| compound | symmetry | system | theory | remark | surface energy [J/m2] | lab value |
|---|---|---|---|---|---|---|
| trigonal Co₂NiSi₆(112̄0) surface | #164 | 5.7 Å thick film | r²SCAN | - | 1.85 | - |
| Sc2InN3 | P-3m1 | (10-10) surface, 11.1 Å film | GGA-PBE | - | 2.60 | - |
| GaAlS3 | Cc | (010) surface, 12.8 Å film | PET-MAD-S 1.6 (machine-learned potential) | - | 0.57 | - |
| hexagonal IrMn₃(0001) surface | #194 | 4.0 Å thick film | DFT-LDA | doubtful | 3.10 | - |
| monoclinic AlN₆Sc₃Y₂(010) surface | #12 | 9.7 Å thick film | DFT-LDA | doubtful: it includes the strain energy of another functional's geometry | 2.58 | - |
| rhombohedral GeSeSnTe(112̄0) surface | #160 | 8.5 Å thick film | rev-vdW-DF2 | - | 0.40 | - |
| SrMgF4 | Cmc21 | (010) surface, 14.7 Å film | GGA-PBE | - | 0.36 | - |
| orthorhombic Co₂Si₂TiV(100) surface | #31 | 5.4 Å thick film | GGA-PBE | - | 2.70 | - |
| monoclinic CGe₃Si₃Sn(010) surface | #8 | 9.5 Å thick film | GGA-PBE | - | 0.68 | - |
| rhombohedral GaInO₃(0001) surface | #148 | 18.8 Å thick film | GGA-PBEsol | - | 1.19 | - |
| rhombohedral Bi(112̄0) surface | - | 6.9 Å thick film | DFT-LDA | doubtful: it includes the strain energy of another functional's geometry | 0.57 | Bi (phase not stated): mean surface energy 0.55 J/m² (523 K, approximate value) |
| orthorhombic HfO₄W(010) surface | #65 | 6.9 Å thick film | PET-OMAD-S (machine-learned potential) | - | 1.04 | - |
| PtNiSi2 | Pmn21 | (010) surface, 16.2 Å film | MACE-MPA-0 (machine-learned potential) | - | 1.67 | - |
| monoclinic GeO₄Sn(010) surface | #14 | 9.4 Å thick film | rigid-ion Morse (force field) | - | 2.08 | - |
| ZnTe | F-43m | (110) surface, 19.3 Å film | PW91 | doubtful: it includes the strain energy of another functional's geometry | 0.25 | surface energy 0.56 J/m² ((110) face, fracture energy, fracture experiments) |
| orthorhombic B₄ThW(010) surface | #65 | 14.4 Å thick film | PET-OMat-S (machine-learned potential) | - | 2.04 | - |
| β-HgS(110) surface | #216 | 12.5 Å thick film | PW91 | doubtful: it includes the strain energy of another functional's geometry | 0.18 | - |
| fluorite CdF₂(110) surface | #225 | 3.9 Å thick film | GGA-PBEsol | doubtful: it includes the strain energy of another functional's geometry | 0.49 | - |
| L10 FeNi(110) surface | #123 | 8.7 Å thick film | EAM (force field) | - | 1.70 | - |
| Al3As2Sb | P3m1 | (11-20) surface, 10.3 Å film | vdW-DF2 | doubtful: it includes the strain energy of another functional's geometry | 0.62 | - |
| CaBi2 | Cmcm | (001) surface, 9.1 Å film | GGA-PBEsol | - | 0.59 | - |
| monoclinic Ge₂STe(010) surface | #8 | 6.1 Å thick film | GGA-PBE | - | 0.29 | - |
| orthorhombic HfNTi(100) surface | #31 | 7.9 Å thick film | PBE+rVV10L | doubtful: it includes the strain energy of another functional's geometry | 2.68 | - |
| orthorhombic Co₂FePt(110) surface | #47 | 6.3 Å thick film | MACE-MPA-0 (machine-learned potential) | - | 1.79 | - |